Computed values

Formula & System & Theory & Remark & Nearest-neighbour distance of the H atom (H–Ti) [angstrom] & Q_Bader(H) [e] \\
\hline
H interstitial in a stack of amorphous Al2O3 between two TiN(001) electrodes with 5.2 more O per nm² & in the electrode, 3.2 Å from interface 1, 8.6×10¹³ cm⁻² & r²SCAN & one site in one model & 1.770 & -0.39 \\